Simulation summary

Q: What does r²SCAN give for CuAlO2 (Cmcm)?
A: The electron effective mass m* is 0.72 m₀.

Q: What does PBEsol give for Ni5Ge3 (P63/mcm)?
A: The electronic DOS in a window of about ±0.4 eV centered on the Fermi energy is 0.407 states/eV per atom.